First-principles data

According to r2SCAN, harmonic, Zn8Ni4Sc [#139] (element: Sc) has a 1D u_rms(Sc) at 298 K (r2SCAN) of 0.108 Å.